First-principles data

Formula, Space group, Case, Functional, Remark, Result
MnP-type NiGe, -, +0.8% biaxial strain in the (010) plane, DFT (PBE), doubtful, strain energy 0.888 meV per atom
trigonal ordered ZnS0.5Se0.5, "P3m1, No. 156", +2.4% biaxial strain in the (0001) plane, PET-OMAD-S (machine-learned potential), -, strain energy 9.883 meV per atom; average of the two in-plane principal stresses (tension taken as positive) 3.091 GPa